Computed values

[HSE06] Ca2ScRuO6 (space group P21/c): ε_inf = 5.18, optical index n = 2.28, birefringence magnitude = 0.034, reflectivity below the band gap = 0.152, αel = 16.4 Å³ per formula unit
[r2SCAN+rVV10 and HSE06] MnC6N2H4Br2 (space group P21): ε_inf = 3.08, ionic dielectric constant ε_ion = 1.86, optical index n = 1.75, birefringence magnitude = 0.208, reflectivity below the band gap = 0.075, αel = 21.4 Å³ per formula unit
[r2SCAN and HSE06] CaRu2O6 (space group Pnma): ε_inf = 9.90, ionic dielectric constant ε_ion = 45.6, optical index n = 3.15, birefringence magnitude = 0.452, reflectivity below the band gap = 0.268, αel = 18.6 Å³ per formula unit
[r²SCAN] Cd2GeAs4 (space group Pnma): ε_inf = 13.9, ionic dielectric constant ε_ion = 4.07, optical index n = 3.73, birefringence magnitude = 0.306, reflectivity below the band gap = 0.333, αel = 33.6 Å³ per formula unit
[r²SCAN] PbCu2O2 (space group C2/c): ε_inf = 7.98, ionic dielectric constant ε_ion = 8.63, optical index n = 2.82, birefringence magnitude = 0.142, reflectivity below the band gap = 0.228, αel = 12.6 Å³ per formula unit
[r2SCAN and r2SCAN+rVV10] Sr3Sb2Te2S4 (space group R-3m): ε_inf = 9.29, ionic dielectric constant ε_ion = 36.7, optical index n = 3.05, birefringence magnitude = 0.743, reflectivity below the band gap = 0.256, αel = 55.2 Å³ per formula unit
[HSE06] AgVOF4 (space group P21/c): ε_inf = 3.07, optical index n = 1.75, birefringence magnitude = 0.066, reflectivity below the band gap = 0.075, αel = 8.90 Å³ per formula unit
[r2SCAN and r2SCAN+rVV10] MgAl2Se4 (space group I-42m): ε_inf = 5.01, ionic dielectric constant ε_ion = 2.43, optical index n = 2.24, birefringence magnitude = 0.073, reflectivity below the band gap = 0.146, αel = 23.8 Å³ per formula unit